[LDA] Ru2CuNi (Pmm2), using the Ru2PtNi cell parameters: computed energy gap = 0.00 eV